Simulation summary

Crystal; Case; Functional; Remark; d(Mo–O) at the transition state for the bond being cleaved [Å]; abs(ν_imag) at the TS, rigid slab [cm⁻¹]; q_ads(TS), net Bader charge [e]; ZPVE correction to the forward barrier height [eV]
O transfer to the surface (MoO₂Cl₂* → MoOCl₂* + O*) on the Si-terminated Mo₃Si(110) slab with a preadsorbed Mo layer of 17.7 atoms nm⁻²; lateral cell area: 1.35 nm²; rev-vdW-DF2; the barrier may be far too high, as the path may not begin at the reactant's lowest pose; 2.51; 136; -2.43; -0.01
dissociation of MoOBr* into MoBr* and O* on Si-terminated hexagonal MoSi₂(101̄1); -; rev-vdW-DF2; -; 2.73; 130; -1.45; -0.02